{"formula": "VRuRhZn", "sg": "F-43m", "xc": "DFT-r2SCAN", "density of states within about 0.2 eV of the Fermi level [states/eV per atom]": 0.208, "mean Fermi velocity [10⁵ m/s]": 2.574}